Crystal  Symmetry  System  Method  Remark  Result  experiment
Hf2Zr4CN5  Pmmm  S on the N site (site 1 of 3), 1 in 20  r2SCAN+D3(BJ)  -  density of states within about 0.4 eV of the Fermi energy 0.308 states/eV per atom  -
Pt5Al3  Pbam  Ir on the Pt site (next to 5 Al and 7 Pt), 1 in 20  PBEsol  -  density of states within about 0.4 eV of the Fermi energy 0.265 states/eV per atom  -
SnS2  R-3m  Mg on the Sn site (site 1 of 2), 1 in 12  LDA  doubtful: it relaxed to a cell whose proportions differ from the given one's by over 8%  calculated largest energy gap near the Fermi level 0.454 eV; calculated highest occupied to lowest unoccupied eigenvalue gap 0.000 eV  undoped SnS2 (CdI2 type, P-3m1): band gap = 2.21 eV (single crystal, 300 K, indirect, allowed transitions, optical absorption)
Sb4STe5  -  Bi on the Te site (site 3 of 3) in a sheet, 1 in 10  r²SCAN  doubtful: this method may have relaxed the cell to another structure than the given one  calculated largest energy gap near the Fermi level 0.587 eV  -
(100) WSi2C3 surface  Imm2  7.6 Å film  r²SCAN  -  E_vac − E_F 4.75 eV  -
InGeI3  Cmcm  -  PBEsol  -  V/N 34.4 Å³/atom  -
Zr3TiSeTe7  P3m1  P on the Te site (site 6 of 7), 1 in 21  r2SCAN+rVV10  -  density of states within about 0.4 eV of the Fermi energy 0.338 states/eV per atom  -
Cd3HgSe4  Amm2  -  HSE12  -  directionally averaged hole effective mass (harmonic mean) 0.222 m_e  -
TiTaRuAl5  P4/mmm  neutral H in an interstitial position, 32-atom cell  r²SCAN  -  maximum host-atom displacement 0.105 angstrom  -
Na2ZrSe3  C2/m  -  PBEsol  -  calculated VBM–CBM gap 1.24 eV  -
CaLa3Pt2Si2  Pm  -  r²SCAN  -  density of states within about 0.4 eV of the Fermi energy 0.682 states/eV per atom; VRH shear modulus G 22.15 GPa; E_VRH 60.28 GPa; maximum zone-centre phonon frequency ω_max of the modelled cell 303.4 cm⁻¹; ΔE_mix vs. P21/m Ca2PtSi and P21/m La2PtSi -1.532 meV/atom; ν (Hill average) 0.361  -
Nb2WVS8  Pmm2  neutral vanadium-on-Nb antisite defect (site 2 of 2), 24-atom cell, from the pure elements  r²SCAN  doubtful: it includes the strain energy of another functional's geometry  E_form 0.13 eV  -